First-principles data

Crystal & Space group & Case & Method & Result \\
\hline
CaAgBr₄ (calcium silver bromide) & No. 140 & - & r2SCAN & density of states within about 0.4 eV of the Fermi level 0.352 states/eV per atom \\
Cr₃W₆Mo₂ intermetallic & No. 12 & - & HSE06 & density of states within about 0.4 eV of the Fermi level 0.435 states/eV per atom \\
C₂H₄Sb₄ & No. 14 & +1% biaxial strain parallel to (010) & r2SCAN+D3(BJ) & density of states within about 0.4 eV of the Fermi level 0.143 states/eV per atom; energy relative to the unstrained cell 0.642 meV/atom; mean in-plane stress, positive in tension 0.552 GPa \\
Y4Au4SiGe3 & Cm & - & PBEsol & density of states within about 0.4 eV of the Fermi level 0.358 states/eV per atom \\